At the HSE06-D3(BJ)//r2SCAN+rVV10 level, the reaction O-Hf(NEtMe)3* + N2H4 → O-Hf(NEtMe)2(NHNH2)* + HNEtMe (co-reactant's ligand exchange; following O-H* + Hf(NEtMe)4 → O-Hf(NEtMe)3* + HNEtMe; the grafted Hf is bonded to one O and one OH of the surface) on α-cristobalite SiO2(101) with 4.9 single silanols per nm² (1.63 nm² cell) (remark: r2SCAN+rVV10 missed its lab check on barriers; a barrierless path may exist; a higher saddle may lie on the way; a lower path may exist) shows a ΔE‡ (from the adsorbed state) of 1.33 eV and an energy of the transition state above the separated reactants of 0.29 eV. At the HSE06-D3(BJ)//r2SCAN+rVV10 with a ωB97M-V cluster correction level, the etch step (*Si)(*SiH)2SiH + H2O(g) + H2O(g) → (*Si)(*SiH)SiH(OH) + *SiH2 + H2O(g) (H2O breaking the Si-Si chain bond, with a second H2O as the proton's relay) on Si(110), with one H on each top Si atom (1.25 nm² cell) (remark: r2SCAN+rVV10 missed its lab check on barriers; a lower path may exist) shows a barrier height ΔE‡ above the adsorbed pre-reaction complex of 2.08 eV, a ΔE_TS vs. isolated reactants of 1.59 eV and a transition-state energy relative to the adsorbed products of 1.77 eV. At the HSE06-D3(BJ)//r2SCAN+rVV10 level, the reaction N-H* + Hf(NO3)4 → N-Hf(NO3)3* + HNO3 on β-Si3N4(0001) surface with OH and NH densities of 6.0 and 6.0 nm⁻², respectively (1.50 nm² cell) (remark: r2SCAN+rVV10 missed its lab check on barriers; includes a surface proton's move; other bonds change too; the slab has a lower form) shows a barrier height measured from the adsorbed state of 2.38 eV.